DFT results

According to r2SCAN+D3(BJ), nevskite (BiSe) (P-3m1) (+1% biaxial strain in the (0001) plane) has a (0001) out-of-plane strain of -1.286 %.